Compound; Space group; Case; Theory; Computed widest gap near the Fermi level [eV]; Computed gap between filled and empty levels [eV]
ordered In0.25Ga0.75P0.75As0.25; Cm; neutral vacancy on the P sublattice (site 1 of 4), 32-atom simulation cell; HSE06 hybrid DFT; 1.084; 0.000